Calculated properties

| Compound | Symmetry | Theory | Theoretical energy band gap [eV] | measured |
|---|---|---|---|---|
| Ti₂AlC MAX phase | P6₃/mmc, hexagonal | PW91 | 0.00 | band gap = 0 eV (MAX phase, a metal, no gap) |